DFT results

HSE gives Al on Zr's site next to interstitial F in monoclinic ZrO2 (P21/c) (charge -1, spin 1/2, about C1 symmetry, nucleus: Zr with 8 O at 2.05 to 2.36 Å, 2.23 Å from the atom with the most spin) (remark: this charge is never the stable one; the isotropic part is numerically unsure by about 3 MHz; the isotropic part lacks core polarization) an isotropic ⁹¹Zr HFCC of 13.5 MHz.